Computed values

[optB88-vdW//rev-vdW-DF2] the reaction cyclo[C(CH(CH2)(CH3))CHCHC(CH3)CHCH]* → cyclo[C(C(CH2)(CH3))CHCHC(CH3)CHCH]* + H* on Ru(10-15) (remark: not checked against measurements): reaction energy (each species adsorbed separately) = -0.61 eV
[RPBE on rescaled r²SCAN geometries] Cu (Fm-3m), cleavage through a sheet of S on Cu sites in the (111) plane, 4.52 S per nm² or 1 per 4 primitive cells of the plane, neutral cell, cut between atomic planes 2.06 Å apart (remark: not checked against measurements): relaxed work of separation (both faces together) = 1.393 J/m²
[a mean-field microkinetic model on rev-vdW-DF2 (worse than guessing on published processes)] AB-type thermal ALD of Mo on the Mo(110) surface (A = MoO2(acac)2, B = HCOOH), doses: 10 Pa for 2 s then 100 Pa for 10 s, with 5 s purges, acac: acetylacetonate (remark: this model missed its lab check; the model has no sink for the precursor's carbon, so any that stays limits growth; saturation is unsure, as dense layers rebuild the surface; no growth of Mo, with solid C favoured; that may be false, as this functional puts deposition too far uphill): net Mo growth per cycle (100 °C) = 0.00 atoms/nm², net Mo growth per cycle (200 °C) = 0.00 atoms/nm², net Mo growth per cycle (300 °C) = 0.00 atoms/nm²
[PBEsol on HSE06 geometries] quartz (silicon dioxide) (No. 154), oxygen-oxygen pair (O(i)–O(i)), charge -1, spin 1/2, about C1 symmetry, nucleus: Si with 5 O at 1.63 to 2.03 Å, 2.03 Å from the atom with the most spin (remark: the isotropic part lacks core polarization): isotropic ²⁹Si hyperfine coupling a = 4.53 MHz, axial ²⁹Si hyperfine coupling b (A∥ = a + 2b) = -0.85 MHz
[HSE06 hybrid DFT] an interstitial O2 molecule in amorphous In-Ga oxide (In:Ga = 1:1), at a site beside a void where it rests at charge 0 as a triplet O2 molecule, with O bonded to no metal, and O bonded to no metal, Fermi level at the conduction band minimum, against O2 gas (remark: a learned potential made the glass; not checked against measurements, and a related check on crystals missed; without dispersion; one site in one model): formation energy (charge 0) = 1.27 eV, formation energy (charge -1) = 0.73 eV, formation energy (charge -2) = 0.22 eV
[CCSD(T)//ωB97X-D3(BJ)] the gas-phase dissociative ionization e⁻ + HfCl(NMe2) → Hf(NMe2) + Cl⁺ + 2 e⁻ (remark: not checked against measurements; the spin-orbit correction may lower a closed shell slightly too much): thermochemical threshold energy at 0 K = 18.18 eV
[HSE06 ΔSCF on r²SCAN+rVV10 geometries] bare monoclinic HfO2(-111), F atom (bonded to Mo; F-Mo 1.82 Å; one of 2 alike) of intact adsorbed MoF6, coverage 0.76 per nm² (remark: its lab check passed, but had no case like this; at best metastable, as a reacted form is lower; less sure, as electrons probably drifted into a level that the hole pulls down): core-level F 1s binding energy (from the vacuum level of the adsorbate-free surface, calibrated to one measured line) = 691.07 eV
[r2SCAN meta-GGA] W-decorated Σ11 (113)[1-10] STGB of FCC Ir, substituting for Ir, 1.17 solute atoms per nm²: shortest W-Ir distance = 2.64 Å, Bader charge of the W solute = 1.37 e, expansion normal to the boundary, relative to the clean one = 0.01 Å
[r2SCAN meta-GGA] Te-alloyed polar Pca2₁ HfO2 with Te on 12.5% of cation sites, stress-free, one quasi-random Hf28Te4O64 cell, uniform polarization reversal with the polar and spacer layers swapping roles (remark: the same calculation in r2SCAN+rVV10 missed its lab check; real films switch at far lower fields): intrinsic coercive field from the path's steepest slope (forward) = 14.9 MV/cm, intrinsic coercive field from the path's steepest slope (backward) = 13.4 MV/cm
[r2SCAN meta-GGA] cubic calcium difluoride (CaF2) (No. 225), fluorite-type structure, in tension along [100], other stresses relaxed (remark: past the first instability in r2SCAN): strain energy (at 12.5% tensile strain) = 88.6 meV/atom, strain energy (at 15% tensile strain) = 125.5 meV/atom, strain energy (at 17.5% tensile strain) = 168.0 meV/atom, strain energy (at 20% tensile strain) = 215.9 meV/atom, strain energy (at 22.5% tensile strain) = 268.9 meV/atom, strain energy (at 25% tensile strain) = 326.6 meV/atom
[rev-vdW-DF2//r²SCAN+rVV10] amorphous Al2O3 with 7.2 OH/nm², reaction [C4H9O3P]H* + MoF6 → [C4H9O3P]MoF5* + HF at a full inhibitor layer of butylphosphonic acid (bound by BuPO3H2 + OH* → PC4H10O3* + H2O; 5.4 per nm²), less one molecule per cell,, 1.11 nm² cell (remark: not checked against measurements; from a constrained structure, not a true saddle; one patch of a glass that a learned potential made; the reference layer relaxed to a lower form; the slab has a lower form): transition-state energy (relative to the separated reactants) = 0.00 eV, activation barrier (from the adsorbed state) = 0.64 eV
[rev-vdW-DF2] Al(CH3CH(CH2)CH3)2(acac) adsorbed on Al-terminated RuAl(100), acac: acetylacetonate (remark: this method missed its lab check): adsorption energy (negative if bound) = -2.91 eV, formation energy (against Al(s), CH4(g), H2O(g) and H2(g)) = 5.63 eV
[r²SCAN+rVV10 on rev-vdW-DF2 geometries] Zr (single atom) / free-standing pristine 1L 1H-TaS2 (remark: this method missed its lab check; noisy, as this method makes the sheet falsely magnetic): binding energy (at its deepest site, against the free atom, positive if bound) = 6.79 eV, energy relative to the free atom (at the transition state for passing through) = -2.59 eV
[RPBE//r²SCAN+rVV10] HfF4(100), reaction Hf* + F* + SiI4(g) → HfI* + SiFI3(g) at a top Hf atom (originally bonded to 6 F), 1.52 nm² cell (remark: not checked against measurements): reaction energy of the ligand's uptake = 0.11 eV
[BEEF-vdW on rescaled rev-vdW-DF2 geometries] substitutional Ag at a site 3.1 Å below the W(100) surface (remark: the same calculation in rev-vdW-DF2 missed its lab check on pure metals): substitution energy (Ag taken from solid Ag, W returned to solid W) = 2.73 eV, segregation energy (from the like site 4.6 Å deep, negative if this site is favored) = -0.04 eV
[transition-state theory on r²SCAN+rVV10] isolated Mo adatom on single-layer MoS2 (remark: this method missed its lab check on barriers; functionals disagree on its spin): rate per path of hopping in the easiest direction (25 °C) = 2.7e+09 s⁻¹, rate per path of hopping in the easiest direction (100 °C) = 1.1e+10 s⁻¹, rate per path of hopping in the easiest direction (250 °C) = 5.7e+10 s⁻¹, rate per path of hopping in the easiest direction (400 °C) = 1.4e+11 s⁻¹
[r²SCAN-D4/SMD//B3LYP-D4 with 12 explicit outer waters] aqueous ligand substitution [NbO(O2)(OH)(H2O)3] + H2O2 → [Nb(O2)2(OH)(H2O)3] + H2O, ligand, in any protonation state: peroxide (remark: not checked against measurements, and ωB97M-V/SMD's mean absolute error on binding constants is 1.8 log units): log10 of the equilibrium constant at 25 °C = 6.3
[r2SCAN meta-GGA] Cu3Au-type ZrIr3 (remark: not checked against measurements): squared Drude plasma energy = 39.3 eV²
[r²SCAN+rVV10] slab model of the monoclinic ZrO2 (-111) surface (P21/c, free-standing, 2 cation layers), bare (remark: not checked against measurements): surface energy (mean of both faces) = 1.32 J/m², energy relative to the bulk monoclinic (P21/c) phase = 914.5 meV per cation, magnitude of the difference between its faces' vacuum levels = 0.00 eV
[ωB97M-V/SMD//B3LYP-D4] aqueous cleavage of the Si-F bond of Si(OSiH3)3-F (a cluster model of fluorinated SiO2) by acid hydrolysis with H3O⁺, 3 further explicit waters, etchant at 1 mol/L, associative path (remark: this method missed its lab check; probably too high, as the hydronium must stay beside the bond): Gibbs energy of the reactant complex relative to the separated reactants (25 °C) = 47.2 kJ/mol, Gibbs energy of the first transition state relative to the separated reactants (Si-O forms, 25 °C) = 78.8 kJ/mol, Gibbs energy of the intermediate relative to the separated reactants (adduct, 25 °C) = 74.9 kJ/mol, Gibbs energy of the second transition state relative to the separated reactants (Si-F breaks and 2 H transfers, 25 °C) = 108.6 kJ/mol, Gibbs energy of the product complex relative to the separated reactants (25 °C) = 70.8 kJ/mol
[ωB97M-V/SMD//B3LYP-D4 with 12 explicit outer waters and a learned potential's vibrations] the aqueous conversion of [La(OH)(H2O)7]²⁺ (dodecahedral, singlet) to [La(OH)(H2O)7]²⁺ (square antiprismatic, singlet) (remark: not checked against measurements; unsure by about 10 kJ/mol): standard Gibbs energy change at 25 °C = 22.0 kJ/mol
[r²SCAN+rVV10] t-HfO2:Mg (P42/nmc) with 6.25% Mg on the cation sublattice and 3.12% charge-compensating V_O on the O sublattice, clamped to the polar phase's (001) plane at +2% biaxial strain, in its own lowest orientation, one quasi-random Hf30Mg2O62 cell (remark: the tetragonal cell is distorted, and is tetragonal only on average): mean Bader charge of Mg = 1.77 e, mean Bader charge of Hf = 2.73 e, mean Bader charge of O = -1.38 e
[r²SCAN on HSE06 geometries] Si2N2O (Cmc21), C on N's site next to a vacancy of N, charge -1, spin 1/2, about C1 symmetry, nucleus: Si with 1 O at 1.64 Å and 2 N at 1.72 to 1.75 Å, with the most spin (remark: the isotropic part lacks core polarization): isotropic ²⁹Si hyperfine coupling a = -825 MHz, axial ²⁹Si hyperfine coupling b (A∥ = a + 2b) = -46.5 MHz
[ωB97X-D3(BJ)] gaseous MoCl2(NH2)⁺, triplet, cation of: amidodichloromolybdenum: Hirshfeld charge on the Mo atom = 0.86 e, Hirshfeld charge on each Cl atom = -0.01 e, Hirshfeld charge on the amido ligand = 0.17 e, Hirshfeld spin population on the Mo atom = 1.83, Hirshfeld spin population on each Cl atom = 0.11, Hirshfeld spin population on the amido ligand = -0.05
[rev-vdW-DF2] Ge in place of one Mo atom 4.1 Å below the Si-terminated Mo3Si(110) surface: height of Ge above the clean surface's top atoms = -4.09 Å, displacement of Ge from the lattice site = 0.03 Å, distance from Ge to the nearest Mo = 2.41 Å, distance from Ge to the nearest Si = 2.74 Å, Bader charge of Ge = -0.13 e, largest displacement of a host atom = 0.08 Å
[ωB97M-V//ωB97X-D3(BJ)] gas-phase dissociation BCpCl2⁻ → BCl2⁻ + Cp (remark: not checked against measurements): dissociation energy at 0 K = 3.08 eV
[HSE06 + Boltzmann transport with a constant mean free path] rock-salt nickel monohydride, r2SCAN structure (remark: the same calculation in r2SCAN missed its lab check): apparent carrier density from the size of the mean Hall coefficient at 295 K = 29.1 ×10²² cm⁻³, Hall mobility at 295 K per nm of mean free path = 0.302 cm²/(V s)
[DD-r²SCAN] α-germanium, hydrogen-tin pair (H(i)–Sn(Ge)), net spin 0 μB at charge +1 and 1 μB at charge 0, in a metastable form at charge +1 (remark: one charge is never the lowest (negative U); the pair isn't bound at some charges; one charge would lose its carrier to a band): transition level above valence band (+1/0) = -0.12 eV, transition level below conduction band (+1/0) = 0.83 eV
[scalar-relativistic MP2] isolated system of one neutral chlorine atom and one neutral titanium atom, lowest electronic state found, relative to the separate atoms (remark: not checked against measurements): interaction energy (0.5 Å apart) = 821.2 eV, interaction energy (0.6 Å apart) = 492.5 eV, interaction energy (0.7 Å apart) = 310.9 eV, interaction energy (0.8 Å apart) = 190.4 eV, interaction energy (0.9 Å apart) = 115.5 eV, interaction energy (1 Å apart) = 72.31 eV
[RPBE//rev-vdW-DF2] CHNH2 on Si-terminated MnP-type RhSi(011), axes b < a < c (remark: the same calculation in rev-vdW-DF2 missed its lab check): formation energy (against CH4(g), NH3(g) and H2(g)) = 1.80 eV
[CCSD(T)//ωB97X-D3(BJ)] ionizing collision of an electron with a free IrHCl3 molecule producing IrCl3 + H⁺ + 2e (remark: not checked against measurements): thermochemical threshold energy at 0 K = 16.25 eV
[r²SCAN+rVV10//rev-vdW-DF2] CH3CH2C adsorbed on Ni/Si-terminated NiSi(010) (axes b < a < c) (remark: the same calculation in rev-vdW-DF2 missed its lab check): formation energy (against CH4(g) and H2(g)) = 2.12 eV